Computed values

With r2SCAN, we obtain for Sn at the (20-21)[1-210] symmetric tilt grain boundary in hcp Ru (dopant on Ru site, 4.18 dopant atoms/nm²) a shortest Sn-Sn distance of 2.70 Å, a shortest Sn-Ru distance of 2.72 Å, a Bader charge of the Sn solute of 0.46 e and an expansion normal to the boundary, relative to the clean one of 0.15 Å.